Calculated properties

| formula | symmetry | system | functional | remark | result |
|---|---|---|---|---|---|
| adsorbate-free GaAs(111)A in its (2×2) phase | - | neutral N atom on As's site, 1.66 nm² cell | rev-vdW-DF2//r2SCAN+rVV10 | r2SCAN+rVV10 missed its lab check | E_seg(L6→L2, fourfold), negative for favourable segregation 0.08 eV; E_seg(L6→L2, threefold), negative for favourable segregation -0.05 eV; fourth-layer segregation energy, referenced to the sixth layer, negative if favourable 0.16 eV |
| H-decorated As vacancy near the Al₂O₃ interface on the In-terminated InAs(001) surface | - | 2.0 Å into the InAs from interface 1, the upper cation-terminated (001) face of InAs against Al2O3 | HISS | one site in one model; one charge is only metastable; the passivant doesn't stay bonded at the defect; includes a wider rearrangement of the stack; its depth differs with its charge; the same calculation in HSE06 missed its lab check | E(+2/-2) − EV, with EV of InAs 0.62 eV; E(-1/-2) − EV, with EV of InAs -0.10 eV |
| α-cristobalite SiO₂(101) surface with 4.9 single silanols/nm² | - | etch step (*CH2)Si(CH3)3 + HF(g) → *CH3 + SiF(CH3)3(g) (HF breaking the last Si-C back bond), 1.63 nm² cell | rev-vdW-DF2//r2SCAN+rVV10 | r2SCAN+rVV10 missed its lab check on barriers | activation barrier relative to the adsorbed reactants 1.30 eV; barrier height relative to the separated reactants 0.67 eV; reverse barrier from the adsorbed products 2.45 eV |
| R3m-phase InGaZnO₄ doped on the Ga site at Te/(Te + Ga) = 11.1 at.% (1.4×10²¹ Te atoms/cm³) | - | crystal with Ga and Zn in separate layers, periodic array of neutral dopants, at the undoped r2SCAN lattice, second-lowest competing form, site symmetry 1 | r²SCAN | not checked against measurements | energy relative to the preferred form with site symmetry m 0.33 eV; mean bond distance between the tellurium atom and its first neighbours 2.213 angstrom; min. NN distance of Te 2.031 angstrom; longest first-neighbour distance around the tellurium atom 2.910 angstrom; displacement of the Te atom from its ideal lattice site 0.46 angstrom |
| layered hexagonal ZnO doped with 25 cat% Be, held flat | - | clamped to the wurtzite phase's (0001) plane at -1% biaxial strain, one quasi-random Zn36Be12O48 cell | HSE06 on r2SCAN+rVV10 geometries | not checked against measurements | ΔEv (Ev minus that of the wurtzite film, anion-referenced) 0.09 eV; ΔEc (conduction-band edge minus that of the wurtzite film, anion-referenced) 0.11 eV |
| amorphous In-Ga-Zn oxide (In:Ga:Zn = 1:1:4) | - | Zn atom (bonded to 5 O; 3.79 Å from the defect) at an O vacancy (charge 0; the missing O was bonded to 2 In and 2 Zn; nearest metals In at 1.5 Å, Zn at 1.8 Å, Zn at 2.2 Å, Ga at 3.0 Å and In at 3.1 Å) | LAK on r2SCAN geometries | such values missed their lab check; a learned potential made the glass | ⁶⁷Zn quadrupole coupling C_Q (eQV_zz/h) -27.9 MHz |
| In₂O₃ with an amorphous structure | - | O atom (bonded to 4 In; 3.15 Å from the defect) at an O vacancy (charge +2; the missing O was bonded to 4 In; nearest metals In at 2.1 Å, In at 2.3 Å, In at 2.6 Å, In at 2.7 Å and In at 3.3 Å) | r²SCAN | such values missed their lab check; a learned potential made the glass | electric quadrupole coupling constant C_Q of the O-17 nucleus 2.15 MHz; quadrupolar asymmetry parameter ηQ 0.48 |
| Al1 Os1 | Pm3̄m | free-standing 0.96 nm diameter [111] nanowire, 28 atoms per repeat, as Al14Os14 | r²SCAN | not checked against measurements; magnetic here, unlike the bulk, perhaps spuriously | excess energy with respect to bulk at 0 K 0.983 eV/atom; surface excess energy based on nominal area at 0 K 2.81 J/m^2 |
| wurtzite GaN | - | lithium-iron pair (Liᵢ–Fe_{Ga}), in its lowest form at each charge | HSE | not checked against measurements | Fermi level above EV at which the stable charge state changes between +1 and 0, for a hydrostatic volume change of -1.5% 2.011 eV; Fermi level above EV at which the stable charge state changes between +1 and 0, for a hydrostatic volume change of +1.5% 1.960 eV; Fermi level above EV at which the stable charge state changes between +1 and 0, with -2% biaxial strain in the (001) plane 1.937 eV; Fermi level above EV at which the stable charge state changes between +1 and 0, with +2% biaxial strain in the (001) plane 1.877 eV; (+1/0) charge transition level above the VBM at -1% strain under uniaxial stress along [100], most favorable defect orientation 1.937 eV; (+1/0) charge transition level above the VBM at +1% strain under uniaxial stress along [100], most favorable defect orientation 1.943 eV |
| Ru substituting for Ni at the Σ5 (210)[001] symmetric tilt grain boundary in fluorite NiSi₂ | - | substituting for Ni on the boundary plane, one solute atom per 1.30 nm² | r²SCAN | not checked against measurements | solute segregation energy, referenced to a substitutional site in bulk NiSi₂ (negative values favour segregation) -0.13 eV |
| gas-phase ligand-exchange reaction ScBr₃ + SiF₄ → ScBr₂F + SiBrF₃ | - | - | transition-state theory with Eckart tunneling on r2SCAN-D4//ωB97X-D3(BJ) | not checked against measurements; part of the path wasn't followed, so the barrier may be higher | log10 of the high-pressure-limit rate constant (cm³ molecule⁻¹ s⁻¹) at 100 °C -15.6; log10 of the high-pressure-limit rate constant (cm³ molecule⁻¹ s⁻¹) at 200 °C -15.3; log10 of the high-pressure-limit rate constant (cm³ molecule⁻¹ s⁻¹) at 300 °C -15.1; log10 of the high-pressure-limit rate constant (cm³ molecule⁻¹ s⁻¹) at 400 °C -14.9 |
| initially bare tetragonal SrTiO3(001), TiO2-ended, after adsorbing 14.9 HF per nm² | - | removal of one surface atom as SrF2(g), 1.21 nm² cell | HSE06//r2SCAN+rVV10 | not checked against measurements; a rebuilt layer, which a real surface needn't reach; an upper bound | ΔE_removal at the most favorable site found, with any ligands drawn from the surface 4.35 eV |
| regular As-As bond with added NH near the interface of Al2O3 on As-terminated In0.5Ga0.5As(001) | - | 1.2 Å into the In0.5Ga0.5As from interface 1, the upper As-terminated (001) face of In0.5Ga0.5As against Al2O3 | TASK | one site in one model; one charge is only metastable; a lower structure may be missing; the passivant doesn't stay bonded at the defect; includes a wider rearrangement of the stack; the same calculation in HSE06 missed its lab check | E(+2/+1) − EV, with EV of In₀.₅Ga₀.₅As -0.47 eV |
| Al4 As1 Sb3 | P4̄3m | bromine incorporated on the antimony sublattice, an ordered alloy, with the pure elements as reservoirs | rev-vdW-DF2 with HSE06 band edges | not checked against measurements | defect formation energy E^f for a mid-gap Fermi level 0.69 eV; favoured charge state with the Fermi energy at the middle of the band gap 2 e |
| (CH₃)₃CNH₂ on CH₃-precovered Ru(0001) (5.9 CH₃/nm²) | - | 1.02 nm² cell | rev-vdW-DF2 | - | minimum adsorbate–surface N–Ru distance 2.31 angstrom; longest C–C bond in the adsorbed species 1.54 angstrom; C-N bond length of the adsorbed species 1.51 angstrom |
| clean (110)-oriented NiAl surface | - | Cl atom (bonded to W, and to Al of the surface; Cl-W 2.47 Å, Cl-surface Al 2.34 Å; one of 2 alike) of intact adsorbed WCl6, coverage 1.08 per nm² | RPBE ΔSCF on r2SCAN+rVV10 geometries | not checked against measurements; partly dissociated, with a bond stretched by over 18%; may be in another magnetic state; at best metastable, as a reacted form is lower | BE(Cl 2p3/2) + Φ(adsorbate-free surface) − BE(Cl 2p3/2, Cl bonded to W in WCl₆ gas) -2.20 eV |
| Al3 Sc1 | Pm3̄m | L12 structure, in shear on (111) along [-1-12], other stresses relaxed | r²SCAN | past the first instability in r2SCAN | shear stress based on instantaneous area at a shear strain γ of 21% 11.3 GPa; shear stress based on instantaneous area at a shear strain γ of 24.5% 12.1 GPa; shear stress based on instantaneous area at a shear strain γ of 28% 12.6 GPa; shear stress based on instantaneous area at a shear strain γ of 31.5% 12.8 GPa; shear stress based on instantaneous area at a shear strain γ of 35% 12.4 GPa |
| non-crystalline Ga-Zn oxide of metal composition Ga:Zn = 1:5 | - | O atom (bonded to 1 Ga and 3 Zn; 2.99 Å from the defect) at an O vacancy (charge 0; the missing O was bonded to 1 Ga and 2 Zn; nearest metals Ga at 1.5 Å, Zn at 1.5 Å, Zn at 1.8 Å, Ga at 3.1 Å and Zn at 3.2 Å) | LAK on r2SCAN geometries | such values missed their lab check; a learned potential made the glass | electric quadrupole coupling constant C_Q of the O-17 nucleus -1.41 MHz |
| otherwise H-terminated Si(001)-2×1 | - | band of the symmetric Ge-H stretch of GeH2 bonded to two Ge (one mode per cell) at the reacting site after the step Ge2H6(g) → Ge2H5* + H* (at the two atoms of one dimer (bare Ge and bare Ge)), 2.4 nm² cell | rev-vdW-DF2 | the product may have lower forms | avg. bond length (stretching bonds) 1.546 angstrom |
| rhombohedral LaAlO3 | R-3c | Au on La's site | HSE | a lower state may be missing | highest stable defect charge state 1 e |
| Ta2C | P-3m1 | Pt migration by the vacancy mechanism, on Ta's site, paired with a vacancy of Ta | r²SCAN | this method missed its lab check | extrinsic diffusion activation energy (fixed vacancy concentration) 2.07 eV |
| Si₃N₄ on (001)-oriented Si | - | Si atom (bonded to 4 Si at 2.36 to 2.51 Å; 4.2 Å from the defect's centre; 8.1 Å into the Si from the other interface) at interstitial H (charge -1; 8.1 Å into the Si from the interface) in a stack | r2SCAN ΔSCF on HSE06 geometries | atoms' shifts narrowly missed their lab check; one small model of the interface; the frozen core made Si's shifts 12% too large in test molecules | Si 2p XPS chemical shift from the mean binding energy inside the defect-free silicon -0.72 eV |
| non-crystalline In-Ga oxide of metal composition In:Ga = 1:2 | - | O atom (bonded to 4 Ga at 1.90 to 2.17 Å), defect-free, quenched sample 5 | LAK on r2SCAN geometries | such values missed their lab check; a learned potential made the glass | electric quadrupole coupling constant C_Q of the O-17 nucleus -3.05 MHz |
| the aqueous cleavage of the Si-O bond of Si(CH3)2(OH)-OSiH3 (a cluster model of a low-k organosilicate) by F⁻ with NH4⁺ | - | 3 further explicit waters, etchant at 1 mol/L, its parts already together, associative path | r2SCAN-D4/SMD//B3LYP-D4 | this method missed its lab check; the change with temperature is unreliable | decadic logarithm of the Eyring–Polanyi rate per bond in s⁻¹ at 80 °C with the pre-formed etchant complex at 1 mol dm⁻³ 0.6 |